First-principles data

r2SCAN predicts that the (131) surface of CaNiGe2 (space group Cmcm) has an adsorption energy of intact H2 (r²SCAN) of -0.41 eV.
r2SCAN predicts that Sr2(SO4)2·H2O (space group P3_1) has a magnetization M of 0.00 μ_B/atom.